Calculated properties

* Ga vacancy near the Al2O3/In0.5Ga0.5As(110) interface, In0.5Ga0.5As side of interface 2, 9.1 Å in, lower In0.5Ga0.5As (110) face against Al2O3, 4 As first neighbours: HSE06 (remark: one site in one model; a metastable level; this method missed its lab check) thermodynamic charge-state transition energy (-1/-2) from the valence band top of In0.5Ga0.5As 0.24 eV, thermodynamic transition level (-1/-2), energy below the conduction band edge of In0.5Ga0.5As 0.28 eV, Et − Ev (-1/-2), a-Al2O3 3.60 eV, CTL (-1/-2) depth below the a-Al2O3 CBM 1.83 eV, thermodynamic charge-state transition energy (-2/-3) from the valence band top of In0.5Ga0.5As 0.38 eV, thermodynamic transition level (-2/-3), energy below the conduction band edge of In0.5Ga0.5As 0.14 eV
* As vacancy near the interface of pseudomorphic In0.5Al0.5As on In0.5Ga0.5As(001), 9.5 Å into In0.5Ga0.5As from interface no. 2, site having 2 Ga and 2 In atoms as bonding partners: TASK (remark: one site in one model; a metastable level in HSE06; not converged with the cell's size; the same calculation in HSE06 missed its lab check) thermodynamic charge-state transition energy (0/-1) from the valence band top of In0.5Ga0.5As 0.69 eV
* interstitial H near the interface of pseudomorphic In0.5Ga0.5As on InP(001), 7.0 Å into the InP from interface 1, bonded to 1 P at charge +1, bonded to 1 In at charge -1: HISS (remark: one site in one model; a metastable level in HSE06; its depth differs with its charge; the same calculation in HSE06 missed its lab check) thermodynamic charge-state transition energy (0/-1) from the valence band top of In0.5Ga0.5As 0.69 eV